Calculated properties

Q: What does HSE06 give for antifluorite Mg<sub>2</sub>Ge?
A: The valence-band N<sub>v</sub>*K* at the HSE06 level is 2.5, the smallest principal hole effective mass (HSE06) is 0.42 mₑ, the HSE06 hole effective mass along the heaviest direction is 0.42 mₑ, the minimum vertical separation between the two highest valence bands near the VBM (HSE06) is 0.00 eV, the assured N<sub>v</sub>*K* for holes (HSE06) is 2.5 and the assured m*<sub>DOS</sub>,h (HSE06) is 0.78 mₑ.